Calculated properties

Task: estimate the r2SCAN result for Mg3PbSe4 (Pm-3m) (remark: doubtful: it includes the strain energy of another functional's geometry).
Answer: energy relative to the composition-weighted average of PbSe and MgSe in their Fm-3m forms 123.1 meV/atom

Task: estimate the PBE result for MgPb3Se4 (Pm-3m) (remark: doubtful: it includes the strain energy of another functional's geometry).
Answer: energy relative to the composition-weighted average of PbSe and MgSe in their Fm-3m forms 84.15 meV/atom